Computed values

CaCu10In (Pmmm, orthorhombic)
functional: r²SCAN
reflectance (450 nm): 60 %
reflectance (550 nm): 66 %
reflectance (633 nm): 72 %
reflectance (650 nm): 73 %

Ni5PtZn6 (Cmmm, orthorhombic)
functional: r²SCAN
states at Fermi level with spin-orbit coupling: 0.27 per eV per atom
cohesive energy with spin-orbit coupling: 3.37 eV/atom